First-principles data

At the r2SCAN+rVV10 with HSE06 band edges level, I4/mmm SrGa4(101) on I-42d MgGeAs2(110), fit 2 (remark: this method failed a lab check: a barrier's change between two metals on one substrate) shows a Φ_Bn of 0.866 eV and a Φ_Bp of 0.647 eV.